First-principles data

Crystal	Symmetry	Functional	Average electron effective mass [m0]
Ge1 K1 Rb1 S1 Se2	C2/m	r2SCAN+rVV10	1.00
LaMgON	Pmc21	r²SCAN	0.40
In1 S4 Sr2	P-1	r2SCAN+rVV10	0.81
F8 Mn2 Si1	C2/m	r2SCAN+U	0.55
K2 O4 Pm1 Y1	P2/m	r²SCAN	0.73
Co1 Hg1 O8 Pu2	Cmmm	r2SCAN+U	4.20
K3Na3ScBr8	R-3m	r2SCAN+rVV10	9.50
Cs2 Cu1 P1 S4	Fddd	r2SCAN+rVV10	0.84